| Crystal | System | Method | Remark | Result |
|---|---|---|---|---|
| In-Ga-O in the amorphous phase (In:Ga at. ratio 3:1) | O atom (bonded to 3 In and 1 Ga; 2.92 Å from the defect) at an O vacancy (charge 0; the missing O was bonded to 4 In; nearest metals In at 1.7 Å, In at 2.3 Å, In at 2.6 Å, In at 2.7 Å and Ga at 2.9 Å) | r2SCAN | not checked against measurements; a learned potential made the glass; it may ionize in a larger cell; with the core hole its sign may differ | initial-state O 1s binding-energy shift (relative to its element's mean in the defect-free film) 0.26 eV; initial-state O 1s binding-energy shift (relative to the same atom without the defect) 0.09 eV |
| In-Zn-O in the amorphous phase (In:Zn at. ratio 1:3) | O atom (bonded to 1 In and 3 Zn; 3.95 Å from the defect) at interstitial H (charge -1; as a hydroxyl; nearest metals Zn at 2.3 Å, Zn at 2.5 Å, Zn at 2.7 Å, In at 2.7 Å and In at 2.7 Å) | r2SCAN | not checked against measurements; a learned potential made the glass; it may ionize in a larger cell; metals trap two of the electrons, and in HSE06 such forms are almost never as stable as charge +1; without the cell's charged background, about 0.2 eV higher per unit of positive charge; with the core hole its sign may differ | initial-state O 1s binding-energy shift (relative to its element's mean in the defect-free film) 0.18 eV; initial-state O 1s binding-energy shift (relative to the same atom without the defect) -0.15 eV |
| Ga-Zn-O in the amorphous phase (Ga:Zn at. ratio 5:1) | O atom (bonded to 3 Ga; 2.26 Å from the defect) at interstitial H (charge -1; as a hydroxyl; nearest metals Ga at 2.2 Å, Zn at 2.5 Å, Ga at 2.5 Å, Ga at 2.7 Å and Ga at 3.1 Å) | r2SCAN | not checked against measurements; a learned potential made the glass; metals trap two of the electrons; includes a lasting rearrangement of the glass; without the cell's charged background, about 0.2 eV higher per unit of positive charge; with the core hole its sign may differ | initial-state O 1s binding-energy shift (relative to its element's mean in the defect-free film) -0.22 eV; initial-state O 1s binding-energy shift (relative to the same atom without the defect) -0.10 eV |
| amorphous Ga2O3 | O atom (bonded to 3 Ga; 3.45 Å from the defect) (the lower in shift of 2 such) at an O vacancy with one H 2.4 Å away (charge -1; as H on metal; the missing O was bonded to 4 Ga; the metals nearest to the vacant site are Ga at 1.2 Å, Ga at 1.5 Å, Ga at 3.2 Å, Ga at 3.4 Å and Ga at 3.4 Å) | r2SCAN | not checked against measurements; a learned potential made the glass; metals trap two of the electrons; without the cell's charged background, about 0.2 eV higher per unit of positive charge; with the core hole its sign may differ | initial-state O 1s binding-energy shift (relative to its element's mean in the defect-free film) -0.37 eV; initial-state O 1s binding-energy shift (relative to the same atom without the defect) 0.00 eV |
| amorphous In-Ga-Zn oxide (In:Ga:Zn = 3:2:1) | O atom (bonded to 2 In, 1 Ga and 1 Zn; 2.65 Å from the defect) at interstitial H (charge -1; as H on metal; nearest metals In at 1.9 Å, In at 2.2 Å, In at 2.7 Å, In at 2.8 Å and Ga at 2.9 Å) | r2SCAN | not checked against measurements; a learned potential made the glass; usually not the lowest form at this charge; without the cell's charged background, about 0.2 eV higher per unit of positive charge; with the core hole its sign may differ | initial-state O 1s binding-energy shift (relative to its element's mean in the defect-free film) 0.04 eV; initial-state O 1s binding-energy shift (relative to the same atom without the defect) 0.08 eV |
| amorphous InGaZnO_x (In/Ga/Zn molar ratio 2/3/1) | O atom (bonded to 2 In and 2 Zn; 3.52 Å from the defect) at interstitial H (charge +1; as a hydroxyl; nearest metals Ga at 2.6 Å, Ga at 2.6 Å, In at 2.7 Å, Zn at 2.8 Å and Ga at 2.8 Å) | r2SCAN | not checked against measurements; a learned potential made the glass; includes a lasting rearrangement of the glass; without the cell's charged background, about 0.2 eV higher per unit of positive charge; with the core hole its sign may differ | initial-state O 1s binding-energy shift (relative to its element's mean in the defect-free film) -0.27 eV; initial-state O 1s binding-energy shift (relative to the same atom without the defect) 0.09 eV |
| In-Ga-O in the amorphous phase (In:Ga at. ratio 1:5) | O atom (neighbours Ga at 1.85 Å (which has 4 O), Ga at 1.87 Å (4 O), In at 2.19 Å (6 O)), defect-free, quenched sample 5 | r2SCAN | not checked against measurements; a learned potential made the glass | initial-state O 1s binding-energy shift (relative to its element's mean in the defect-free film) 0.14 eV |
| Ga-Zn-O in the amorphous phase (Ga:Zn at. ratio 1:1) | O atom (bonded to 1 Ga and 3 Zn; 2.99 Å from the defect) at interstitial H (charge -1; as H on metal; nearest metals Zn at 1.6 Å, Zn at 1.8 Å, Ga at 2.9 Å, Zn at 3.2 Å and Zn at 3.3 Å) | r2SCAN | not checked against measurements; a learned potential made the glass; usually not the lowest form at this charge; without the cell's charged background, about 0.2 eV higher per unit of positive charge; with the core hole its sign may differ | initial-state O 1s binding-energy shift (relative to its element's mean in the defect-free film) 0.03 eV; initial-state O 1s binding-energy shift (relative to the same atom without the defect) -0.12 eV |
| amorphous In-Ga-Zn oxide (In:Ga:Zn = 5:1:6) | O atom (bonded to 1 In, 1 Ga and 1 Zn; 2.31 Å from the defect) at interstitial H (charge +1; as a hydroxyl; nearest metals In at 2.6 Å, In at 2.7 Å, In at 2.7 Å, Zn at 2.9 Å and Ga at 2.9 Å) | r2SCAN | not checked against measurements; a learned potential made the glass; includes a lasting rearrangement of the glass; without the cell's charged background, about 0.2 eV higher per unit of positive charge; with the core hole its sign may differ | initial-state O 1s binding-energy shift (relative to its element's mean in the defect-free film) -0.20 eV; initial-state O 1s binding-energy shift (relative to the same atom without the defect) 0.10 eV |
| Ga-Zn-O in the amorphous phase (Ga:Zn at. ratio 2:1) | O atom (bonded to 2 Ga; 1.65 Å from the defect) at interstitial H (charge +1; as a hydroxyl; nearest metals Zn at 2.3 Å, Ga at 2.4 Å, Zn at 2.5 Å, Ga at 2.7 Å and Ga at 3.2 Å) | r2SCAN | not checked against measurements; a learned potential made the glass; includes a lasting rearrangement of the glass; without the cell's charged background, about 0.2 eV higher per unit of positive charge; with the core hole its sign may differ | initial-state O 1s binding-energy shift (relative to its element's mean in the defect-free film) -0.47 eV; initial-state O 1s binding-energy shift (relative to the same atom without the defect) 0.19 eV |
| In-Ga-O in the amorphous phase (In:Ga at. ratio 2:1) | O atom (bonded to 3 In and 1 Ga; 2.64 Å from the defect) at interstitial H (charge -1; as H on metal; nearest metals In at 1.8 Å, In at 2.0 Å, Ga at 2.7 Å, In at 3.5 Å and In at 3.6 Å) | r2SCAN | not checked against measurements; a learned potential made the glass; usually not the lowest form at this charge; includes a lasting rearrangement of the glass; without the cell's charged background, about 0.2 eV higher per unit of positive charge; with the core hole its sign may differ | initial-state O 1s binding-energy shift (relative to its element's mean in the defect-free film) -0.24 eV; initial-state O 1s binding-energy shift (relative to the same atom without the defect) -0.20 eV |
| amorphous InGaZnO_x (In/Ga/Zn molar ratio 10/1/1) | O atom (bonded to 2 In and 1 Zn; 3.44 Å from the defect) at an O vacancy with one H 2.5 Å away (charge -1; as H on metal; the missing O was bonded to 3 In and 1 Ga; the metals nearest to the vacant site are Ga at 1.6 Å, In at 2.1 Å, In at 2.2 Å, In at 2.4 Å and In at 3.6 Å) | r2SCAN | not checked against measurements; a learned potential made the glass; the structure isn't a minimum in HSE06; metals trap two of the electrons, and in HSE06 such forms are almost never as stable as charge +1; without the cell's charged background, about 0.2 eV higher per unit of positive charge; with the core hole its sign may differ | initial-state O 1s binding-energy shift (relative to its element's mean in the defect-free film) -0.07 eV; initial-state O 1s binding-energy shift (relative to the same atom without the defect) 0.06 eV |
| amorphous InGaZnO_x (In/Ga/Zn molar ratio 4/1/1) | O atom (bonded to 3 In and 1 Ga; 3.92 Å from the defect) at an O vacancy (charge +2; the missing O was bonded to 2 In and 1 Zn; nearest metals Zn at 1.9 Å, In at 1.9 Å, In at 2.3 Å, In at 3.1 Å and In at 3.2 Å) | r2SCAN | not checked against measurements; a learned potential made the glass; without the cell's charged background, about 0.2 eV higher per unit of positive charge; with the core hole its sign may differ | initial-state O 1s binding-energy shift (relative to its element's mean in the defect-free film) 0.43 eV; initial-state O 1s binding-energy shift (relative to the same atom without the defect) 0.32 eV |
| amorphous InGaZnO_x (In/Ga/Zn molar ratio 2/1/3) | O atom (bonded to 2 In, 1 Ga and 1 Zn; 3.56 Å from the defect) at an O vacancy (charge 0; the missing O was bonded to 1 In and 2 Zn; nearest metals Zn at 1.2 Å, In at 1.8 Å, Zn at 2.5 Å, Zn at 3.3 Å and Zn at 3.3 Å) | r2SCAN | not checked against measurements; a learned potential made the glass; with the core hole its sign may differ | initial-state O 1s binding-energy shift (relative to its element's mean in the defect-free film) 0.28 eV; initial-state O 1s binding-energy shift (relative to the same atom without the defect) -0.20 eV |
| amorphous In-Zn oxide (In:Zn = 2:1) | O atom (bonded to 3 In and 1 Zn; 3.12 Å from the defect) at an O vacancy holding one H (charge -1; as H on metal; the missing O was bonded to 3 In; nearest metals In at 1.7 Å, In at 2.3 Å, In at 2.5 Å, In at 3.0 Å and In at 3.0 Å) | r2SCAN | not checked against measurements; a learned potential made the glass; the structure isn't a minimum in HSE06; it may ionize in a larger cell; metals trap two of the electrons, and in HSE06 such forms are almost never as stable as charge +1; without the cell's charged background, about 0.2 eV higher per unit of positive charge; with the core hole its sign may differ | initial-state O 1s binding-energy shift (relative to its element's mean in the defect-free film) -0.14 eV; initial-state O 1s binding-energy shift (relative to the same atom without the defect) -0.15 eV |
| amorphous In-Ga-Zn oxide (In:Ga:Zn = 1:1:2) | O atom (bonded to 2 In and 2 Zn; 3.70 Å from the defect) at an O vacancy (charge +2; the missing O was bonded to 2 In and 2 Zn; nearest metals Zn at 2.3 Å, In at 2.3 Å, In at 2.3 Å, Zn at 2.8 Å and Zn at 3.2 Å) | r2SCAN | not checked against measurements; a learned potential made the glass; without the cell's charged background, about 0.2 eV higher per unit of positive charge; with the core hole its sign may differ | initial-state O 1s binding-energy shift (relative to its element's mean in the defect-free film) 0.23 eV; initial-state O 1s binding-energy shift (relative to the same atom without the defect) 0.20 eV |
| amorphous In-Ga-Zn oxide (In:Ga:Zn = 2:1:2) | O atom (bonded to 2 In and 1 Zn; 3.99 Å from the defect) at an O vacancy holding one H (charge -1; as H on metal; the missing O was bonded to 1 In, 1 Ga and 1 Zn; nearest metals Ga at 1.5 Å, Zn at 1.9 Å, In at 2.0 Å, Zn at 3.4 Å and Zn at 3.7 Å) | r2SCAN | not checked against measurements; a learned potential made the glass; it may ionize in a larger cell; metals trap two of the electrons, and in HSE06 such forms are almost never as stable as charge +1; without the cell's charged background, about 0.2 eV higher per unit of positive charge; with the core hole its sign may differ | initial-state O 1s binding-energy shift (relative to its element's mean in the defect-free film) -0.29 eV; initial-state O 1s binding-energy shift (relative to the same atom without the defect) -0.13 eV |
| In-Zn-O in the amorphous phase (In:Zn at. ratio 1:2) | O atom (neighbours Zn at 1.87 Å (which has 4 O), Zn at 2.05 Å (4 O), In at 2.12 Å (6 O), In at 2.13 Å (6 O); 3.88 Å from the defect) at an O vacancy holding one H (charge +1; as H on metal; the missing O was bonded to 5 Zn; nearest metals Zn at 1.9 Å, Zn at 2.0 Å, Zn at 2.1 Å, Zn at 2.4 Å and Zn at 2.5 Å) | r2SCAN | not checked against measurements; a learned potential made the glass; without the cell's charged background, about 0.2 eV higher per unit of positive charge; with the core hole its sign may differ | initial-state O 1s binding-energy shift (relative to its element's mean in the defect-free film) -0.11 eV; initial-state O 1s binding-energy shift (relative to the same atom without the defect) -0.35 eV |
| amorphous InGaZnO_x (In/Ga/Zn molar ratio 3/1/2) | O atom (bonded to 2 In and 2 Zn; 3.49 Å from the defect) at interstitial H (charge +1; as a hydroxyl; nearest metals Zn at 2.3 Å, Zn at 2.5 Å, Zn at 2.8 Å, Ga at 3.1 Å and Zn at 3.1 Å) | r2SCAN | not checked against measurements; a learned potential made the glass; without the cell's charged background, about 0.2 eV higher per unit of positive charge; with the core hole its sign may differ | initial-state O 1s binding-energy shift (relative to its element's mean in the defect-free film) 0.27 eV; initial-state O 1s binding-energy shift (relative to the same atom without the defect) -0.07 eV |
| Ga-Zn-O in the amorphous phase (Ga:Zn at. ratio 1:5) | O atom (bonded to 1 Ga and 3 Zn; 3.61 Å from the defect) at an O vacancy holding two H (charge +2; as one H on metal and a hydroxyl; the missing O was bonded to 1 Ga and 3 Zn; nearest metals Ga at 1.7 Å, Zn at 2.1 Å, Zn at 2.1 Å, Zn at 2.3 Å and Zn at 3.4 Å) | r2SCAN | not checked against measurements; a learned potential made the glass; without the cell's charged background, about 0.2 eV higher per unit of positive charge; with the core hole its sign may differ | initial-state O 1s binding-energy shift (relative to its element's mean in the defect-free film) 0.51 eV; initial-state O 1s binding-energy shift (relative to the same atom without the defect) 0.01 eV |
| amorphous In-Zn oxide (In:Zn = 1:1) | O atom (bonded to 4 In; 3.90 Å from the defect) at an O vacancy holding two H (charge +2; as one H on metal and a hydroxyl; the missing O was bonded to 3 In and 1 Zn; nearest metals Zn at 1.8 Å, In at 2.2 Å, In at 2.3 Å, In at 2.8 Å and In at 3.0 Å) | r2SCAN | not checked against measurements; a learned potential made the glass; without the cell's charged background, about 0.2 eV higher per unit of positive charge; with the core hole its sign may differ | initial-state O 1s binding-energy shift (relative to its element's mean in the defect-free film) -0.02 eV; initial-state O 1s binding-energy shift (relative to the same atom without the defect) 0.09 eV |
| In-Zn-O in the amorphous phase (In:Zn at. ratio 5:1) | O atom (bonded to 1 In and 3 Zn; 3.92 Å from the defect) at interstitial H (charge -1; as a hydroxyl; nearest metals Zn at 2.5 Å, Zn at 2.7 Å, In at 2.8 Å, In at 2.8 Å and In at 2.9 Å) | r2SCAN | not checked against measurements; a learned potential made the glass; it may ionize in a larger cell; metals trap two of the electrons, and in HSE06 such forms are almost never as stable as charge +1; without the cell's charged background, about 0.2 eV higher per unit of positive charge; with the core hole its sign may differ | initial-state O 1s binding-energy shift (relative to its element's mean in the defect-free film) 0.29 eV; initial-state O 1s binding-energy shift (relative to the same atom without the defect) 0.01 eV |
| In-Zn-O in the amorphous phase (In:Zn at. ratio 1:5) | O atom (bonded to 1 In and 3 Zn; 3.61 Å from the defect) at an O vacancy with one H 2.3 Å away (charge -1; as H on metal; the missing O was bonded to 1 In and 4 Zn; the metals nearest to the vacant site are Zn at 1.5 Å, Zn at 1.7 Å, Zn at 2.0 Å, Zn at 2.4 Å and In at 2.4 Å) | r2SCAN | not checked against measurements; a learned potential made the glass; it may ionize in a larger cell; metals trap two of the electrons, and in HSE06 such forms are almost never as stable as charge +1; without the cell's charged background, about 0.2 eV higher per unit of positive charge; with the core hole its sign may differ | initial-state O 1s binding-energy shift (relative to its element's mean in the defect-free film) -0.14 eV; initial-state O 1s binding-energy shift (relative to the same atom without the defect) -0.13 eV |
| amorphous InGaZnO_x (In/Ga/Zn molar ratio 2/1/1) | O atom (bonded to 3 In and 1 Ga; to 3 In, 1 Ga and 1 Zn without the defect; 3.53 Å from the defect) at an O vacancy holding two H (charge +2; as one H on metal and a hydroxyl; the missing O was bonded to 1 In, 2 Ga and 1 Zn; nearest metals Ga at 1.7 Å, Zn at 2.0 Å, In at 2.2 Å, Ga at 2.9 Å and In at 3.8 Å) | r2SCAN | not checked against measurements; a learned potential made the glass; without the cell's charged background, about 0.2 eV higher per unit of positive charge; with the core hole its sign may differ | initial-state O 1s binding-energy shift (relative to its element's mean in the defect-free film) 0.57 eV; initial-state O 1s binding-energy shift (relative to the same atom without the defect) -0.05 eV |
| amorphous InGaZnO_x (In/Ga/Zn molar ratio 1/3/2) | O atom (bonded to 1 Ga and 2 Zn; 3.04 Å from the defect) at an O vacancy with one H 3.9 Å away (charge -1; as H on metal; the missing O was bonded to 2 Ga and 1 Zn; the metals nearest to the vacant site are Zn at 1.2 Å, Ga at 1.8 Å, Ga at 2.2 Å, Zn at 3.1 Å and Zn at 3.6 Å) | r2SCAN | not checked against measurements; a learned potential made the glass; metals trap two of the electrons, and in HSE06 such forms are almost never as stable as charge +1; includes a lasting rearrangement of the glass; without the cell's charged background, about 0.2 eV higher per unit of positive charge; with the core hole its sign may differ | initial-state O 1s binding-energy shift (relative to its element's mean in the defect-free film) -0.70 eV; initial-state O 1s binding-energy shift (relative to the same atom without the defect) 0.01 eV |
| amorphous In-Ga-Zn oxide (In:Ga:Zn = 1:2:1) | O atom (bonded to 1 In, 1 Ga and 2 Zn; 3.92 Å from the defect) at interstitial H (charge -1; as H on metal; nearest metals Ga at 1.6 Å, Ga at 1.8 Å, Ga at 2.8 Å, In at 3.0 Å and Ga at 3.2 Å) | r2SCAN | not checked against measurements; a learned potential made the glass; usually not the lowest form at this charge; without the cell's charged background, about 0.2 eV higher per unit of positive charge; with the core hole its sign may differ | initial-state O 1s binding-energy shift (relative to its element's mean in the defect-free film) 0.10 eV; initial-state O 1s binding-energy shift (relative to the same atom without the defect) 0.01 eV |
| In-Ga-O in the amorphous phase (In:Ga at. ratio 1:1) | O atom (bonded to 1 In and 2 Ga; 2.99 Å from the defect) at an O vacancy holding one H (charge -1; as H on metal; the missing O was bonded to 3 In and 1 Ga; nearest metals In at 1.6 Å, Ga at 1.7 Å, In at 2.4 Å, In at 2.4 Å and Ga at 3.6 Å) | r2SCAN | not checked against measurements; a learned potential made the glass; metals trap two of the electrons, and in HSE06 such forms are almost never as stable as charge +1; without the cell's charged background, about 0.2 eV higher per unit of positive charge; with the core hole its sign may differ | initial-state O 1s binding-energy shift (relative to its element's mean in the defect-free film) 0.33 eV; initial-state O 1s binding-energy shift (relative to the same atom without the defect) -0.03 eV |
| amorphous In2O3 | O atom (bonded to 4 In; 2.49 Å from the defect) at an O vacancy (charge +2; the missing O was bonded to 3 In; nearest metals In at 2.2 Å, In at 2.4 Å, In at 2.6 Å, In at 3.0 Å and In at 3.4 Å) | r2SCAN | not checked against measurements; a learned potential made the glass; without the cell's charged background, about 0.2 eV higher per unit of positive charge; with the core hole its sign may differ | initial-state O 1s binding-energy shift (relative to its element's mean in the defect-free film) 0.11 eV; initial-state O 1s binding-energy shift (relative to the same atom without the defect) 0.16 eV |
| amorphous InGaZnO4 | O atom (bonded to 1 In and 3 Zn; 3.42 Å from the defect) at an O vacancy (charge +2; the missing O was bonded to 4 Zn; nearest metals Zn at 2.3 Å, Zn at 2.4 Å, Zn at 2.4 Å, Zn at 3.3 Å and Zn at 3.4 Å) | r2SCAN | not checked against measurements; a learned potential made the glass; without the cell's charged background, about 0.2 eV higher per unit of positive charge; with the core hole its sign may differ | initial-state O 1s binding-energy shift (relative to its element's mean in the defect-free film) 0.54 eV; initial-state O 1s binding-energy shift (relative to the same atom without the defect) 0.33 eV |
| amorphous In-Ga-Zn oxide (In:Ga:Zn = 5:1:3) | O atom (bonded to 2 In and 2 Zn; 3.54 Å from the defect) at an O vacancy holding two H (charge +2; as one H on metal and a hydroxyl; the missing O was bonded to 2 In, 1 Ga and 1 Zn; nearest metals In at 2.2 Å, Zn at 2.2 Å, In at 2.3 Å, Ga at 2.3 Å and In at 3.4 Å) | r2SCAN | not checked against measurements; a learned potential made the glass; without the cell's charged background, about 0.2 eV higher per unit of positive charge; with the core hole its sign may differ | initial-state O 1s binding-energy shift (relative to its element's mean in the defect-free film) -0.01 eV; initial-state O 1s binding-energy shift (relative to the same atom without the defect) 0.06 eV |
| amorphous InGaZnO_x (In/Ga/Zn molar ratio 1/1/4) | O atom (bonded to 2 In and 2 Zn; 3.49 Å from the defect) at an O vacancy with one H 3.4 Å away (charge -1; as H on metal; the missing O was bonded to 1 Ga and 2 Zn; the metals nearest to the vacant site are Zn at 1.6 Å, Zn at 1.7 Å, Zn at 2.1 Å, Zn at 2.2 Å and Zn at 3.3 Å) | r2SCAN | not checked against measurements; a learned potential made the glass; it may ionize in a larger cell; metals trap two of the electrons, and in HSE06 such forms are almost never as stable as charge +1; includes a lasting rearrangement of the glass; without the cell's charged background, about 0.2 eV higher per unit of positive charge; with the core hole its sign may differ | initial-state O 1s binding-energy shift (relative to its element's mean in the defect-free film) -0.42 eV; initial-state O 1s binding-energy shift (relative to the same atom without the defect) -0.04 eV |
| amorphous In-Ga-Zn oxide (In:Ga:Zn = 1:3:6) | O atom (bonded to 4 Zn; 3.37 Å from the defect) at interstitial H (charge +1; as a hydroxyl; nearest metals Ga at 2.4 Å, Zn at 2.6 Å, Zn at 2.6 Å, Ga at 2.8 Å and Zn at 3.1 Å) | r2SCAN | not checked against measurements; a learned potential made the glass; without the cell's charged background, about 0.2 eV higher per unit of positive charge; with the core hole its sign may differ | initial-state O 1s binding-energy shift (relative to its element's mean in the defect-free film) -0.34 eV; initial-state O 1s binding-energy shift (relative to the same atom without the defect) 0.11 eV |